Computed values

| compound | symmetry | case | method | remark | result |
|---|---|---|---|---|---|
| amorphous SiO2 with 4.1 OH per nm² | - | band of the torsion of OH bonded to Si (mixed with the motion of the slab's own bonds; skeletal bend at Si bonded to four O; one mode per cell) at the reacting site after the step O-H* + SiMe3(NEt2) → O-SiMe2(NEt2)* + CH4, 1.5 nm² cell | DFT (PBEsol) | such values missed their lab check in r2SCAN+rVV10; one small patch, and a learned potential made the glass; the product may have lower forms; less sure, as it couples to atoms that were held | harmonic wavenumber 851 cm-1 |
| near-interface N_O in an a-HfO2/a-InGaZn4O7 stack | - | at a depth of 0.2 Å in amorphous InGaZn4O7 from interface 2, with 2 Hf and 1 Zn nearest neighbors | TASK | one site in one model; includes a wider rearrangement of the stack; not converged with the cell's size; the same calculation in HSE06 missed its lab check | transition level above valence band of amorphous InGaZn4O7 (+4/+3) 1.24 eV |
| amorphous Ga-Zn-O with Ga:Zn = 1:2 | - | O atom (bonded to 1 Ga and 3 Zn at 1.91 to 2.02 Å), defect-free quenched configuration #4 | LAK on r2SCAN geometries | such values missed their lab check; a learned potential made the glass; the sign means little, as η is near 1 | quadrupole coupling C_Q of ¹⁷O 1.55 MHz |
| tantalum trialuminide | I4/mmm | D0_22, uniaxial-strain loading perpendicular to (100), no lateral relaxation | r2SCAN meta-GGA | past the first instability in r2SCAN | lowest phonon frequency (over a small supercell's wavevectors without the translations, negative if imaginary, at 18% tensile strain) -1.50 THz; lowest phonon frequency (over a small supercell's wavevectors without the translations, negative if imaginary, at 21% tensile strain) -2.10 THz |